tetragonal SrPbW$_2$O$_8$ (I-4)
functional: PET-MAD-S 1.6 (machine-learned potential)
C$_{44}$: 27.81 GPa
ν (Hill average): 0.330
polycrystalline longitudinal elastic wave velocity v$_l$: 3.903 km/s
transverse acoustic velocity v$_T$ in polycrystalline form: 1.964 km/s
elastic-constant Debye temperature T$_D$: 267.0 K

orthorhombic SiI$_3$At (Pmn2$_1$), under 6 GPa pressure
functional: HSE06+D3
V/N: 32.4 A^3/atom

tetragonal Ni$_4$Pd$_3$ (I4/mmm)
functional: HSE06
remark: doubtful: it includes the strain energy of another functional's geometry
ΔE$_f$: -0.10 eV atom⁻¹

C18H14O2Se2 (P-1), +0.75% biaxial strain in the (010) plane
functional: HSE06+D3(BJ)
remark: doubtful
harmonic mean of the directional hole effective masses: 1.534 m₀

orthorhombic Sr$_3$Pb$_2$O$_7$ (Cmcm)
functional: SevenNet-0 (machine-learned potential)
maximum zone-centre phonon frequency ω$_{max}$ of the modelled cell: 577.9 1/cm

monoclinic InSbF$_6$ (C2/m), -1.5% [100] uniaxial strain
functional: r2SCAN
electron band mass: 0.62 m₀

rhombohedral InAlO$_3$ (R3c), -0.5% biaxial strain parallel to (0001)
functional: rev-vdW-DF2
electron band mass: 0.30 m₀

monoclinic Ge$_2$SnSe$_2$Te$_2$ (C2/m)
functional: r2SCAN+rVV10
remark: doubtful: it relaxed to a cell whose proportions differ from the given one's by over 8%
ΔE$_f$: -0.07 eV atom⁻¹